Computed values

Compound & Space group & Functional & Formation enthalpy [eV atom⁻¹] \\
\hline
Y2ZrAl6 & P6/mmm, hexagonal & MS0 & -0.52 \\
MgHg2Se3 & P63mc, hexagonal & r²SCAN & -0.64 \\
In3GaAl2P6 & Pmm2, orthorhombic & LDA & -0.36 \\
La2PtZn & Amm2, orthorhombic & rMS-RPBEl & -0.71 \\
Lu2Si2Se7 & C2/m, monoclinic & r²SCAN & -1.01 \\
B5PAs3Sb & R3m, rhombohedral & PBEsol & 0.03 \\
VWIr2 & Cmmm, orthorhombic & rMS-RPBEl & -0.43 \\
KInC2O6 & R-3, rhombohedral & SevenNet-0 (machine-learned potential) & -1.66 \\
TiV3In2C2 & P3m1, trigonal & r²SCAN & -0.55 \\
Al5NP4 & Imm2, orthorhombic & r²SCAN & -0.78 \\
Zr2MoCu & P4/mmm, tetragonal & LDA & -0.13 \\
CsRb3K2As2 & P3m1 & PET-OMAD-S (machine-learned potential) & -0.30 \\